First-principles data

We ran r²SCAN on ZnBeSi2N4 (space group Pna21) and found that its density is 4.17 g/cc and its crystal binding energy relative to isolated atoms is 5.37 eV/atom.
When ScHf₂Ti₆N₁₁ (space group C2/m, #12) is calculated with r²SCAN, the density is 6.30 g/cc, the signed distance to the hull of all other phases (positive above) is 53 meV atom⁻¹, the crystal binding energy relative to isolated atoms is 6.68 eV/atom and the DOS at E_F is 0.23 per eV per atom.
We ran r²SCAN on W4Ni2Rh3Ir7 (space group P-4m2) and found that its density is 18.56 g/cc, its signed distance to the hull of all other phases (positive above) is 83 meV atom⁻¹, its crystal binding energy relative to isolated atoms is 6.95 eV/atom and its DOS at E_F is 0.89 per eV per atom.
When Hf2TiN3 (space group P-3m1) is calculated with r²SCAN, the density is 11.30 g/cc, the signed distance to the hull of all other phases (positive above) is 43 meV atom⁻¹, the crystal binding energy relative to isolated atoms is 7.18 eV/atom and the DOS at E_F is 0.33 per eV per atom.
When BaAlSi (space group P4/nmm, #129) is calculated with r²SCAN, the density is 3.52 g/cc, the crystal binding energy relative to isolated atoms is 3.82 eV/atom and the DOS at E_F is 0.376 per eV per atom.
We ran r²SCAN on NaCaNd₃GeS₄ (space group Cm, #8) and found that its density is 4.64 g/cc and its signed distance to the hull of all other phases (positive above) is 66 meV atom⁻¹.
When Cu₆RuV₈ReO₃₂ (space group C2/m, #12) is calculated with r2SCAN+U+rVV10, the density is 5.26 g/cc and the DOS at E_F is 0.034 per eV per atom.
When BaGa(BO3)F2 (space group P63/m) is calculated with r²SCAN, the density is 5.07 g/cc, the signed distance to the hull of all other phases (positive above) is -21 meV atom⁻¹ and the crystal binding energy relative to isolated atoms is 5.69 eV/atom.
When LaIr₂Si₂ (space group P4/nmm, #129) is calculated with r²SCAN, the density is 10.93 g/cc, the signed distance to the hull of all other phases (positive above) is 23 meV atom⁻¹, the crystal binding energy relative to isolated atoms is 6.61 eV/atom and the DOS at E_F is 0.54 per eV per atom.
When Ho2Ge2O7 (space group C2/m) is calculated with r²SCAN, the density is 6.38 g/cc and the signed distance to the hull of all other phases (positive above) is 29 meV atom⁻¹.
We ran r²SCAN on K₃BaTcSb₃F₂₄ (space group Pmm2, #25) and found that its density is 3.66 g/cc, its signed distance to the hull of all other phases (positive above) is 29 meV atom⁻¹ and its crystal binding energy relative to isolated atoms is 4.06 eV/atom.
When LiCuAl₂O₄ (space group P3̄m1, #164) is calculated with r²SCAN, the density is 4.38 g/cc, the signed distance to the hull of all other phases (positive above) is 2 meV atom⁻¹ and the crystal binding energy relative to isolated atoms is 5.63 eV/atom.